| crystal | space group | theory | average plasma frequency ω$_p$ [eV] |
|---|---|---|---|
| Y5AlGe2 | Ama2 | r²SCAN, from the Fermi surface | 1.00 |
| BaTc3As3 | P63/m | r²SCAN+rVV10, from the Fermi surface | 2.53 |
| CsNb$_6$Se$_8$ | P$\bar{3}$ | r²SCAN+rVV10, from the Fermi surface | 2.00 |
| V$_6$RhGa | Pm$\bar{3}$ | r²SCAN, from the Fermi surface | 2.93 |
| Na3Y4Ir2I6 | Pm | r²SCAN+rVV10, from the Fermi surface | 1.99 |
| SrSn3 | R-3m | r²SCAN, from the Fermi surface | 3.35 |
| PrPt | Cmcm | r²SCAN+rVV10, from the Fermi surface | 5.27 |
| La$_2$TeI$_2$ | P$\bar{3}$m1 | r²SCAN+rVV10, from the Fermi surface | 2.67 |
| Cs$_2$AuCl$_6$ | Cmmm | r²SCAN, from the Fermi surface | 2.09 |
| Zr$_3$AlN | Cmcm | r²SCAN, from the Fermi surface | 3.70 |
| YCoGa5 | P4/mmm | r²SCAN, from the Fermi surface | 4.79 |
| CaIn$_5$N$_2$ | P$\bar{3}$m1 | r²SCAN+rVV10, from the Fermi surface | 4.48 |
| YTiGe | P4/nmm | r²SCAN, from the Fermi surface | 2.81 |
| CaNbO$_3$ | Imma | r²SCAN, from the Fermi surface | 4.17 |
| YAlSi | Cmcm | r²SCAN, from the Fermi surface | 4.30 |
| Hg$_4$TaCl$_6$ | Cmcm | r²SCAN+rVV10, from the Fermi surface | 3.93 |
| Li$_3$Y$_4$Ir$_2$I$_6$ | Pm | r²SCAN+rVV10, from the Fermi surface | 2.06 |
| Ti$_8$In$_4$BN$_3$ | P$\bar{3}$m1 | r²SCAN+rVV10, from the Fermi surface | 2.73 |
| La$_2$H$_5$ | R$\bar{3}$m | r²SCAN+rVV10, from the Fermi surface | 2.15 |
| Cs$_2$Nb$_3$Sn$_5$Br | P$\bar{6}$m2 | r²SCAN, from the Fermi surface | 3.24 |
| ScFePtGa7 | I4mm | r²SCAN, from the Fermi surface | 3.23 |
| YRh$_2$Si$_2$ | I4/mmm | r²SCAN, from the Fermi surface | 4.33 |
| V$_2$FeH$_2$ | I4/mmm | r²SCAN, from the Fermi surface | 2.48 |
| Zr3Rh5 | Cmcm | r²SCAN, from the Fermi surface | 2.71 |